First-principles data

Q: What does r²SCAN give for MgAl2 [I41/amd]?
A: The shear modulus is 33 GPa and the tensile modulus is 85 GPa.

Task: estimate the r²SCAN result for HfMoMn [Imma, no. 74].
Answer: shear modulus 73 GPa and tensile modulus 191 GPa

Q: What does r²SCAN give for ZnGa₃Sb₄ [I4̄2m, no. 121]?
A: The shear modulus is 22 GPa and the tensile modulus is 57 GPa.

Q: What does r²SCAN give for TaNiB₂ [Pnma, no. 62]?
A: The shear modulus is 197 GPa and the tensile modulus is 486 GPa.

Task: estimate the GGA-PBEsol result for TiV5 [P-1].
Answer: shear modulus 53 GPa and tensile modulus 145 GPa

Q: What does r²SCAN give for Sr₄Pd₃Ge [Pmm2, no. 25]?
A: The shear modulus is 15 GPa and the tensile modulus is 39 GPa.

Task: estimate the r²SCAN result for Ba₃Rh₇B₂ [R3̄m, no. 166].
Answer: shear modulus 42 GPa and tensile modulus 112 GPa

Task: estimate the r²SCAN+U result for Mg3FeO4 [C2/m].
Answer: shear modulus 96 GPa and tensile modulus 241 GPa

Q: What does r²SCAN give for LiBaSb [P6₃/mmc, no. 194]?
A: The shear modulus is 25 GPa and the tensile modulus is 60 GPa.

Task: estimate the r²SCAN result for Hf₂ZrSi₂ [P4/mbm, no. 127].
Answer: shear modulus 99 GPa and tensile modulus 242 GPa

Task: estimate the r²SCAN+rVV10 result for BeAlSiO₄(OH) [P2₁/c, no. 14].
Answer: shear modulus 101 GPa and tensile modulus 250 GPa

Q: What does r²SCAN give for rocksalt MnN [Fm3̄m, no. 225]?
A: The shear modulus is 130 GPa and the tensile modulus is 322 GPa.

Q: What does r²SCAN give for AlZrN2 [R-3m]?
A: The shear modulus is 159 GPa and the tensile modulus is 396 GPa.

Q: What does r²SCAN give for Ti₂B₃ [Cmcm, no. 63]?
A: The shear modulus is 236 GPa and the tensile modulus is 534 GPa.

Q: What does r²SCAN give for VCoIr [P2₁/m, no. 11]?
A: The shear modulus is 87 GPa and the tensile modulus is 232 GPa.

Q: What does r²SCAN+U give for pyrophanite (MnTiO₃) [R3̄, no. 148]?
A: The shear modulus is 69 GPa and the tensile modulus is 183 GPa.